{"compound": "hexagonal zinc(II) selenide", "system": "+2% biaxial strain in the (0001) plane", "method": "Stillinger-Weber (force field)", "strain-induced change in total energy [meV per atom]": 6.552, "direction-averaged in-plane stress σ_ip (positive for tension) [GPa]": 2.376}
{"compound": "Mg7Li", "space_group": "P-6m2, #187", "system": "-0.5% biaxial strain in the (0001) plane", "method": "MEAM (force field)", "strain-induced change in total energy [meV per atom]": 0.240, "direction-averaged in-plane stress σ_ip (positive for tension) [GPa]": -0.343}